A Si-on-C antisite defect next to a Si-on-C antisite defect (SiC–SiC) in 4H-SiC (4H polytype, charge +2, on the C site with 4 Si at 1.88 to 1.90 Å, atom: Si with 5 Si at 2.18 to 2.55 Å, part of the defect) was studied in r2SCAN ΔSCF (remark: such values missed their lab check; the frozen core may make Si's shifts 10 to 20% too large), where its Si 2p core-level shift with respect to the site-averaged pristine bulk value equals -1.02 eV, its initial-state term of ΔEB(Si 2p) (reference: mean over Si sites in the perfect lattice) equals -0.48 eV and its screening contribution to the Si 2p binding-energy shift vs. the silicon site average in the pristine crystal equals -0.54 eV.

Within rev-vdW-DF2//r2SCAN+rVV10, the etch step *NbBr2 + *Br → NbBr3(g) (the Nb is an adatom, and takes Br from the terrace) on Nb(110) with 0.8×10¹⁴ Br/cm² on its terrace (A = 1.23 nm² per surface cell) (remark: not checked against measurements) is found to have a reaction energy to the adsorbed products, before desorption of 0.38 eV.

An In atom (bonded to 6 O; 2.60 Å from the defect) at interstitial H (charge +1; as a hydroxyl; nearest metals Ga at 2.5 Å, In at 2.5 Å, In at 2.6 Å, In at 2.6 Å and In at 3.1 Å) in a-InGaO (In:Ga = 3:1) was studied in LAK on r2SCAN geometries (remark: such values missed their lab check, which had only other elements; a learned potential made the glass), where its ¹¹⁵In quadrupole coupling C_Q (eQV_zz/h) equals -211 MHz.

Within r2SCAN on HSE06 geometries, a Zn dopant on an Al site next to an Y dopant on an Al site (ZnAl–YAl) in sapphire (Al2O3) (charge 0, spin 1/2, about C1 symmetry, nucleus: O with 3 Al at 1.87 to 1.98 Å, with the most spin) is found to have an e²qQ/h for ¹⁷O of -9.09 MHz and a local spin population from Voronoi analysis of 0.578 electrons.

An O vacancy next to an Y dopant on a Zr site (VO–YZr) in HfZrO4 in Pc, No. 7 (polar orthorhombic phase, Hf and Zr in alternate (001) planes, charge 0, spin 1/2, on the O site with 1 Hf and 2 Zr at a mean 2.11 Å, about C1 symmetry, nucleus: O with 2 Zr at 2.10 to 2.36 Å and 2 Hf at 2.17 to 2.20 Å, 2.2 Å from the atom with the most spin) was studied in HSE06 hybrid DFT, where its ¹⁷O A_iso equals -13.0 MHz, its axial component of the ¹⁷O hyperfine tensor, (A∥ − A_iso)/2 equals -4.71 MHz, its local spin population from Voronoi analysis equals 0.073 electrons, its site-projected net spin of s character (PAW sphere) equals 0.001 electrons and its integrated p spin density inside the atomic PAW sphere equals 0.018 electrons.

Within RPBE//rev-vdW-DF2, the reaction SiH2I2* → SiHI2* + H* on Ni/Si-terminated NiSi(111) precovered with 1.9 dmap per nm² (1.54 nm² cell, dmap: 1-dimethylamino-2-propoxide) (remark: the layer has a lower arrangement that the search missed) is found to have a transition-state energy referenced to the vapor-phase reactant of 0.30 eV.

The reaction Ga-O + H2 → Ga-H + H-O of one molecule with one Ga-O bond in vitreous Ga2O3 (via the lowest-energy TS located among the bonds studied) was studied in r2SCAN on r2SCAN+rVV10 geometries (remark: barely checked against measurements; a learned potential made the glass; probably about 0.2 eV too low, to judge by coupled cluster on molecules; the search is unsure in glasses with a metal; reducing the cations instead may be far more favourable), where its Ea (from the molecule's lowest state next to the bond) equals 0.28 eV.

A Ga atom (bonded to 4 O; 3.88 Å from the defect) at an O vacancy holding one H (charge +1; as H on metal; the missing O was bonded to 1 In and 2 Ga; nearest metals Ga at 1.8 Å, In at 2.3 Å, Ga at 3.0 Å, Ga at 3.6 Å and Ga at 3.7 Å) in a-InGaO (In:Ga = 1:5) was studied in r2SCAN meta-GGA (remark: not checked against measurements; a learned potential made the glass; includes a lasting rearrangement of the glass; without the cell's charged background, about 0.2 eV higher per unit of positive charge; with the core hole its sign may differ), where its initial-state ΔBE(Ga 1s) vs. the Ga mean in the defect-free film equals -0.29 eV and its defect-induced initial-state shift in the Ga 1s binding energy of the same atom equals 0.20 eV.

Within ωB97X-D3(BJ), the ReCl4I···SiH2ClI product complex formed by gas-phase ligand exchange between ReCl5 and SiH2I2 (S = 1) is found to have a silicon–chlorine distance for the bond that the reaction forms of 2.04 Å and a Si-Cl Mayer bond order (bond formed by the reaction) of 1.16.

ZnSe (space group F-43m) doped with 3.4×10²⁰ cm⁻³ Na occupying 1.56% of the Zn sublattice (without spin-orbit coupling, periodic arrangement of neutral dopant atoms, undoped bulk r2SCAN cell dimensions) was studied in r2SCAN meta-GGA (remark: not checked against measurements), where its shift of the lowest VBM sublevel (doped − undoped) equals -0.265 eV, its spectral weight of the lowest VBM-derived level equals 8 %, its dopant-induced energy shift of the second-lowest-lying state split from the valence-band edge equals 0.053 eV and its spectral weight in the next-to-lowest level arising from valence band edge splitting equals 90 %.

An N atom (bonded to 2 C and Hf, and to Hf of the surface; one of 2 alike) of intact adsorbed HfCp(NMe2)3 on fluorine-terminated m-HfO2(001) with a bridging F density of 7.6 nm⁻² (areal coverage of 0.95 per square nanometer) was studied in HSE06 ΔSCF on r2SCAN+rVV10 geometries (remark: not checked against measurements; one of several forms of this termination; the surface is metastable, as it has a lower form), where its core-level N 1s binding-energy shift relative to N bonded to 2 C and Hf in gaseous HfCp(NMe2)3, a mean over 3 such atoms equals 0.67 eV.

A Zn atom (bonded to 3 O; to 4 O without the defect; 1.75 Å from the defect) at an O vacancy holding one H (charge -1; as H on metal; the missing O was bonded to 4 Zn; nearest metals Zn at 1.7 Å, Zn at 1.7 Å, Zn at 1.9 Å, Zn at 2.3 Å and Zn at 3.2 Å) in a-InZnO (In:Zn = 1:2) was studied in LAK on r2SCAN geometries (remark: such values missed their lab check; a learned potential made the glass; it may ionize in a larger cell; metals trap two of the electrons, and in HSE06 such forms are almost never as stable as charge +1), where its ⁶⁷Zn C_Q equals 12.4 MHz.

Within RPBE, S substituting for Ir at the metastable form of the coincidence interface of IrAl(110) with O-terminated α-quartz SiO2(0001) (one solute atom per 1.27 nm², matched at 10:6 surface cells, rotated by 0°, SiO2 strained by 1.4% and -0.6%) (remark: the same calculation in r2SCAN missed its lab check; an idealized interface, with no sites tried inside the SiO2; the partner has distorted; the clean interface may be only metastable; the fracture surfaces are metastable; the conductor would break within itself first; the bare oxygen-rich face may have a lower form) is found to have a change in Griffith work of interfacial separation per solute atom (Rice-Wang, negative if embrittling), solute on the IrAl fracture surface of -1.52 eV.

an O vacancy near the interface of SiO2 on Si(110) (2.6 Å into the amorphous SiO2 from interface 1, total charge 0, reaction: Si-Si + H2 → Si-H + H-Si) was studied in r2SCAN meta-GGA (remark: one path at one site in one model; may include a change elsewhere in the stack; only H's modes are counted; not checked against measurements), where its ZPE correction to the forward barrier (H) equals 0.021 eV, its forward-barrier shift from zero-point motion with deuterium equals 0.015 eV, its zero-point correction to the reverse barrier with hydrogen equals -0.118 eV, its ZPE correction to the reverse activation energy (D) equals -0.083 eV, its zero-point energy correction to the reaction energy, with hydrogen equals 0.139 eV and its change in reaction energy due to zero-point energy, deuterated equals 0.098 eV.

Within optB88-vdW//rev-vdW-DF2, the reaction 2 WOCl4(g) → W(s) + WO2Cl2(g) + 3 Cl2(g) (remark: this method missed its lab check, putting depositions too far uphill) is found to have an E_elec(products) − E_elec(reactants) of 7.30 eV, a free energy of reaction, ΔGr, at 200 °C and a partial pressure of 1 bar for each gas of 5.92 eV, a free energy of reaction, ΔGr, at 300 °C and a partial pressure of 1 bar for each gas of 5.66 eV and a free energy of reaction, ΔGr, at 400 °C and a partial pressure of 1 bar for each gas of 5.39 eV.

the reaction Ru(EtCp)(dmpd)(g) + 10 O3(g) → Ru(s) + 14 CO2(g) + 8 H2(g) + 2 H2O(g) (dmpd: 2,4-dimethylpentadienyl) was studied in RPBE//rev-vdW-DF2 (remark: this method missed its lab check, putting depositions too far uphill), where its E_elec(products) − E_elec(reactants) equals -73.50 eV, its free energy of reaction, ΔGr, at 200 °C and a partial pressure of 1 bar for each gas equals -82.48 eV, its free energy of reaction, ΔGr, at 300 °C and a partial pressure of 1 bar for each gas equals -84.14 eV and its free energy of reaction, ΔGr, at 400 °C and a partial pressure of 1 bar for each gas equals -85.80 eV.